[HSEsol] NiSn7Ge16O48 in C2: ΔEf = -1.7 eV/atom
[DFT (r2SCAN)] orthorhombic Cu3Ge (001): surface energy per unit area = 1.0 J m-2
[DFT (r2SCAN)] rhombohedral As4Ga4HgS in R3m: mean atomic volume = 23 Å^3/atom
[the study of adsorption in the RPA (on RPBE's orbitals and structures)] orthorhombic BNiV (010) in Cmcm: RPA energy of atop CO relative to its most stable non-atop site = 0.03 eV
[r2SCAN+rVV10] tetragonal NbO4Ru in I4_1md: ΔEf = -2.2 eV/atom
[DFT (r2SCAN)] Hf4InN in P2/m, dilute Cu solute: enthalpy of dissolution per Cu atom = 0.54 eV, solution energy of Cu at the solubility limit = 1.08 eV, relaxation volume of the Cu solute = -6.7 Å^3, ΔH_sol(saturation) − ΔH_sol(elemental reference) = 0.54 eV
[DFT (r2SCAN)] tetragonal Nb4O5 in P4_2/nmc, Br in an interstitial position (Br_i): effective volume of one added bromine atom = 21.7 Å^3, change in total magnetic moment of the cell on adding one Br atom = 0.78 μB
[DFT (r2SCAN)] PtTl in P6/mmm, (10-13) surface: surface energy per unit area = 0.7 J m-2
[DFT (r2SCAN)] monoclinic Hf5N5O2 (001) in C2/m: surface energy per unit area = 1.6 J m-2
[hybrid DFT (HSE06)] hexagonal AuO2Y in P6_3/mmc: calculated bandgap = 3.6 eV
[hybrid DFT (HSE06)] trigonal LiScSeTe in P3m1: calculated lowest direct bandgap = 2.37 eV, calculated SOC-corrected band gap = 1.53 eV
[DFT (r2SCAN)] orthorhombic C2Hf3 in Fddd: bulk modulus B = 180 GPa